{"formula": "AlAs", "sg": "No. 216", "case": "S_As substitutional defect at a 90° Shockley partial with As core, Burgers vector 1/6⟨112⟩, line along ⟨110⟩, glide plane (111), core structure: glide set, with the double-period reconstruction, one defect per 16.1 Å of line", "xc": "r2SCAN", "remark": "not checked against measurements; includes the potential of a charged line, which depends on the cell", "-1/-3 charge-state transition energy at the dislocation core, referenced to the bulk valence band edge [eV]": 0.90}
{"formula": "Si", "sg": "No. 227", "case": "nickel on the silicon site at the undissociated screw dislocation, Burgers vector 1/2⟨110⟩, line along ⟨110⟩, core structure: glide set, reconstructed with a double period, one defect per 15.4 Å of line", "xc": "r2SCAN", "remark": "not checked against measurements", "(+1/0) transition level above the bulk valence band maximum for the defect in bulk material [eV]": 0.09, "(0/-1) transition level above the bulk valence band maximum for the defect in bulk material [eV]": 0.42}